Nb2TaVSn4Sb4 (space group #107) / MGGAC / density of states within about 0.4 eV of the Fermi level: 0.297 states/eV per atom
Hf3Zr2NbN6 (space group #156) / SOGGA11 / density of states within about 0.4 eV of the Fermi level: 0.280 states/eV per atom
VAu3 (space group #221), noncollinear tetrahedral spin configuration / LDA / density of states within about 0.4 eV of the Fermi level: 1.252 states/eV per atom / largest spin moment on one atom: 2.449 μB / energy relative to the parallel start: 131.1 meV per V atom
VWS3Se (space group P3m1) / rVV10 / density of states within about 0.4 eV of the Fermi level: 0.275 states/eV per atom / spin polarisation near the Fermi level: -36.71 % / shear modulus (Hill average): 31.83 GPa / Young's modulus (Hill average): 79.88 GPa / elastic constant C11: 187.6 GPa / elastic constant C12: 47.94 GPa